Calculated properties

PBEsol gives the band of the antisymmetric C-H stretch of CH3 bonded to Si (4 modes per cell) at the reacting site before the step O-H* + O-SiMe2(NMe2)* → (O)2SiMe2* + HNMe2 (earlier: SiMe2(NMe2)2 binds at O-H and loses NMe2 as HNMe2) on amorphous InGaZnO4 with 6.9 OH per nm² (1.2 nm² cell) (remark: not checked against measurements; one small patch, and a learned potential made the glass; rough, from few k-points) an infrared intensity per cell, sum of the two in-plane polarizations of 42 km/mol. PBEsol gives the band of the O-H stretch of OH bonded to Si (2 modes per cell) at the reacting site after the step Ga-O-H* + HfCl4 → Ga-O-HfCl3* + HCl (earlier: GaMe3 binds at O-H and loses Me as CH4, then H2O replaces the grafted group's Me with OH, releasing CH4 (twice)) on α-cristobalite SiO2(101) surface with 4.9 single silanol groups per nm² (cell area 1.6 nm²) (remark: not checked against measurements; another conformer than in r2SCAN+rVV10; the product may have lower forms) an infrared intensity per cell for polarization perpendicular to the surface of 9.4 km/mol. PBEsol gives the band of the antisymmetric Si-C stretch of CH3 bonded to Si (mixed with the rock of CH3 bonded to Si; 2 modes per cell) at the reacting site after the step O-H* + SiMe3(NMe2) → O-SiMe3* + HNMe2 on silicon (111) surface terminated with one OH group per outermost atom (cell area 1.2 nm²) (remark: not checked against measurements; an idealized termination; the product may have lower forms) an infrared intensity per cell for polarization perpendicular to the surface of 0.1 km/mol. rev-vdW-DF2 gives the band of the bend of OH bonded to two Hf (the lower in wavenumber of 2 such; 2 modes per cell) at the reacting site before the step O-H* + MoOCl4 → O-MoOCl3* + HCl on hydroxylated m-HfO2(-111) surface (OH coverage: 2.3 nm⁻² terminal, 2.3 nm⁻² bridging) (cell area 1.3 nm²) (remark: not checked against measurements; other bonds also changed, which the equation doesn't show) an infrared intensity per cell for polarization perpendicular to the surface of 49 km/mol. rev-vdW-DF2 predicts that the band of the twist of CH2 bonded to C and N (the higher in wavenumber of 2 such; one mode per cell) at the reacting site before the step N-Hf(NH2)(NEtMe)2* + NH3 → N-Hf(NH2)2(NEtMe)* + HNEtMe (earlier: Hf(NEtMe)4 binds at N-H and loses NEtMe as HNEtMe, then NH3 replaces the grafted group's NEtMe with NH2, releasing HNEtMe) on β-Si3N4(0001) with 6.0 NH2 and 6.0 NH per nm² (1.5 nm² cell) (remark: not checked against measurements) has an infrared intensity per cell for polarization perpendicular to the surface of 5.2 km/mol. r²SCAN+rVV10 predicts that the band of the antisymmetric Mo-Cl stretch of Cl bonded to Ir and Mo (one mode per cell) at the reacting site after the step MoOCl4 → MoOCl3* + Cl* on clean (111) surface of iridium (cell area 1.0 nm²) (remark: not checked against measurements; the product may have lower forms) has an infrared intensity per cell for polarization perpendicular to the surface of 0.0 km/mol. r²SCAN+rVV10 gives the band of the symmetric Si-C stretch of CH3 bonded to Si (mixed with the antisymmetric Al-N stretch of N bonded to three Al and Si; the lower in wavenumber of 2 such; one mode per cell) at the reacting site after the step SiMe3(NMe2) → SiMe3* + NMe2* on bare AlN(10-10) surface with no adsorbates (cell area 0.9 nm²) (remark: not checked against measurements; the product may have lower forms) an infrared intensity per cell for polarization perpendicular to the surface of 9.0 km/mol. PBEsol gives the band of the bend of OH bonded to two Al (the 2nd highest in wavenumber of 4 such; one mode per cell) at the reacting site after the step O-SiMe3* + ZnEt2 → O-ZnEt* + SiMe3Et (earlier: SiMe3(NMe2) binds at O-H and loses NMe2 as HNMe2) on hydroxyl-covered (0001) face of alpha-Al2O3 with 15.3 bridged OH groups/nm² (cell area 1.4 nm²) (remark: not checked against measurements; another conformer than in r2SCAN+rVV10; the product may have lower forms; rough, from few k-points) an infrared intensity per cell, sum of the two in-plane polarizations of 480 km/mol. PBEsol predicts that the band of the symmetric C-H stretch of CH3 bonded to N (2 modes per cell) at the reacting site after the step SiMe3(NMe2) → SiMe3* + NMe2* on bare GaN(10-10) surface with no adsorbates (cell area 1.0 nm²) (remark: not checked against measurements; the product may have lower forms; rough, from few k-points) has an infrared intensity per cell, sum of the two in-plane polarizations of 240 km/mol. PBEsol gives the band of the antisymmetric deformation of CH3 bonded to C (4 modes per cell) at the reacting site after the step ZnEt2 → ZnEt* + Et* on clean (0001) surface of ruthenium (cell area 1.0 nm²) (remark: not checked against measurements; the product may have lower forms) an infrared intensity per cell for polarization perpendicular to the surface of 3.1 km/mol. r²SCAN+rVV10 predicts that the band of the symmetric N-C stretch of CH3 bonded to N (one mode per cell) at the reacting site before the step NMe2* + H* → HNMe2 (earlier: HNMe2 dissociates at a bond to H) on bare Rh(111) (1.0 nm² cell) (remark: not checked against measurements) has an infrared intensity per cell for polarization perpendicular to the surface of 5.4 km/mol.